Computed values

We ran rev-vdW-DF2 on cyclo[CCH(O)CH2CH2CCHCH2CH2]* on Ru(0001) and found that its nearest-neighbour O_ads–Ru_surf distance is 1.96 Å, its nearest-neighbour C_ads–Ru_surf distance is 2.08 Å, its nearest-neighbour H_ads–Ru_surf distance is 1.89 Å, its O–C bond distance in the adsorbate is 1.42 Å, its longest C–C bond in the adsorbed species is 1.55 Å and its C–H bond distance in the adsorbate is 1.16 Å.